First-principles data

| Compound | Case | Theory | Remark | Cant angle of the chains from the surface normal [deg] |
|---|---|---|---|---|
| bare Co(0001) | ordered monolayer of the phosphonic acid C18H39O3P (R-PO(OH)2 → RPO3* + H2, R = octadecyl), 4.76 molecules per nm², 1 per cell | rev-vdW-DF2 | this kind of calculation missed its lab check; such tilts were far too large | 36 |
| (101̄0) face of bare ruthenium | ordered monolayer of the amine C4H11N (R-NH2 → RNH2*, R = butyl), 4.36 molecules per square nanometre, with 1 in the computational cell | rev-vdW-DF2 | this kind of calculation missed its lab check; such tilts were far too large | 50 |
| clean rutile TiO₂ (110) surface | ordered monolayer of the phosphonic acid C4H11O3P (R-PO(OH)2 → RPO3H* + H*, R = butyl, H* on a surface anion), 2.61 molecules per square nanometre, with 1 in the computational cell | rev-vdW-DF2 | this kind of calculation missed its lab check; sensitive to the slab's thickness; such tilts were far too large | 88 |
| bare ZrN(100) | ordered monolayer of the thiol C12H26S (R-SH → RS* + ½ H2, R = dodecyl), 3.18 molecules per nm², 1 per cell | rev-vdW-DF2 | this kind of calculation missed its lab check; such tilts were far too large | 57 |
| bare Au(111) | ordered monolayer of the alkyne C14H26 (R-C≡CH → RCC* + ½ H2, R = dodecyl), 4.58 molecules per nm², 1 per cell | rev-vdW-DF2 | this kind of calculation missed its lab check; such tilts were far too large; without the herringbone reconstruction | 40 |
| clean wurtzite ZnO(101̄0) | ordered monolayer of the sulfonic acid C8H18O3S (R-SO3H → RSO3* + H*, R = octyl, H* on a surface anion), 2.98 molecules per square nanometre, with 1 in the computational cell | rev-vdW-DF2 | this kind of calculation missed its lab check; such tilts were far too large | 54 |
| bare monoclinic HfO2(001) | ordered monolayer of the carboxylic acid C13H23F3O2 (R-COOH → RCOO* + H*, R = 12,12,12-trifluorododecyl, H* on a surface anion), 3.79 molecules per nm², 1 per cell | rev-vdW-DF2 | this kind of calculation missed its lab check; such tilts were far too large; includes a rearrangement of the surface | 48 |
| (111) face of bare silver | ordered monolayer of the phosphonic acid C6H2F5O3P (R-PO(OH)2 → RPO3H* + ½ H2, R = pentafluorophenyl), 2.78 molecules per square nanometre, with 1 in the computational cell | rev-vdW-DF2 | this kind of calculation missed its lab check; such tilts were far too large | 36 |
| adsorbate-free α-Al₂O₃(0001) | ordered monolayer of the carboxylic acid C7H5F9O2 (R-COOH → RCOO* + H*, R = 1H,1H,2H,2H-perfluorohexyl, H* on a surface anion), 2.56 molecules per square nanometre, with 1 in the computational cell | rev-vdW-DF2 | this kind of calculation missed its lab check; such tilts were far too large; includes a rearrangement of the surface | 64 |
| (111) face of bare platinum | ordered monolayer of the alcohol C8H18O (R-OH → RO* + ½ H2, R = octyl), 3.75 molecules per square nanometre, with 1 in the computational cell | rev-vdW-DF2 | this kind of calculation missed its lab check; such tilts were far too large | 50 |
| (111) face of bare nickel | ordered monolayer of the carboxylic acid C12H24O3 (R-COOH → RCOO* + ½ H2, R = 11-hydroxyundecyl), 3.85 molecules per square nanometre, with 1 in the computational cell | rev-vdW-DF2 | this kind of calculation missed its lab check; such tilts were far too large | 47 |
| unmodified RuO₂ (110) surface | ordered monolayer of the phosphonic acid C12H27O3P (R-PO(OH)2 → RPO3H* + H*, R = dodecyl, H* on a surface anion), 2.55 molecules per square nanometre, with 1 in the computational cell | rev-vdW-DF2 | this kind of calculation missed its lab check; r2SCAN+rVV10's magnetism here may be an artefact; such tilts were far too large; without spin, though the layer may be magnetic | 63 |
| bare Ti(0001) | ordered monolayer of the thiol C10H5F17S (R-SH → RS* + ½ H2, R = 1H,1H,2H,2H-perfluorodecyl), 2.69 molecules per nm², 1 per cell | rev-vdW-DF2 | this kind of calculation missed its lab check; r2SCAN+rVV10's magnetism here may be an artefact; such tilts were far too large; without spin, though the layer may be magnetic | 49 |
| (110) face of bare molybdenum | ordered monolayer of the phosphonic acid C11H26NO3P (R-PO(OH)2 → RPO3H* + ½ H2, R = 11-aminoundecyl), 4.77 molecules per square nanometre, with 1 in the computational cell | rev-vdW-DF2 | this kind of calculation missed its lab check; such tilts were far too large | 33 |
| unmodified NiAl (110) surface | ordered monolayer of the carboxylic acid C12H22O2 (R-COOH → RCOO* + ½ H2, R = undec-10-enyl), 4.33 molecules per square nanometre, with 1 in the computational cell | rev-vdW-DF2 | this kind of calculation missed its lab check; such tilts were far too large | 39 |